* La4Ni8AgHgSb6 (I-42m): BEEF-vdW (remark: doubtful: it includes the strain energy of another functional's geometry) ΔEf -0.6 eV/atom